Calculated properties

According to PET-MAD-S 1.6 (machine-learned potential), trigonal Cd4SSe2Te [P3m1, no. 156] has a VRH shear modulus G of 15.39 GPa, a polycrystalline Young's modulus (Hill) of 41.61 GPa, a C11 of 68.42 GPa, a C12 of 37.81 GPa, a C13 of 33.44 GPa and a C33 of 75.87 GPa.
According to PBEsol, HgZnSSe [P3m1] has a VRH shear modulus G of 20.93 GPa, a polycrystalline Young's modulus (Hill) of 56.44 GPa, a C11 of 88.81 GPa, a C12 of 49.24 GPa, a C13 of 42.73 GPa and a C33 of 112.0 GPa.
At the PBEsol level, CdZnSe2 [P-4m2] shows a VRH shear modulus G of 20.93 GPa, a polycrystalline Young's modulus (Hill) of 56.12 GPa, a C11 of 91.78 GPa, a C12 of 32.48 GPa and a C13 of 50.66 GPa.
At the MACE-MPA-0 (machine-learned potential) level, rhombohedral InGaAl2S6 [R3, no. 146] shows a VRH shear modulus G of 33.50 GPa, a polycrystalline Young's modulus (Hill) of 88.98 GPa, a C11 of 142.6 GPa, a C12 of 72.73 GPa, a C13 of 50.57 GPa and a C33 of 144.2 GPa.